First-principles data

TaW2Se4S2 in #160 | r²SCAN+rVV10 | Ta-site Vzz: -15.1 ×10²¹ V/m² | asymmetry parameter of the electric field gradient at Ta: 0.00 | size of the Ta NMR quadrupolar coupling CQ: 1155 MHz | highest pure quadrupole resonance frequency of tantalum: 248 MHz
Mn4AuGeC2 in #187 | r2SCAN meta-GGA | Au-site Vzz: -15.6 ×10²¹ V/m² | asymmetry parameter of the electric field gradient at Au: 0.00 | size of the Au NMR quadrupolar coupling CQ: 206 MHz | highest pure quadrupole resonance frequency of gold: 103 MHz
Na3Tl3HgCl8 in #166 | r²SCAN+rVV10 | Hg-site Vzz: 2.23 ×10²¹ V/m² | asymmetry parameter of the electric field gradient at Hg: 0.00 | size of the Hg NMR quadrupolar coupling CQ: 20.9 MHz | highest pure quadrupole resonance frequency of mercury: 10.4 MHz
Gd5Pt2In4 in #55 | r2SCAN meta-GGA | Pt-site Vzz: 37.0 ×10²¹ V/m² | asymmetry parameter of the electric field gradient at Pt: 0.45